Computed values

formula & case & theory & length of the shortest adsorbate-to-surface N-Cu bond [angstrom] \\
\hline
Ge(NMe2)4 adsorbed on bare Cu(111) & molecular adsorption, coverage 1.14 nm⁻² & rev-vdW-DF2 & 2.37 \\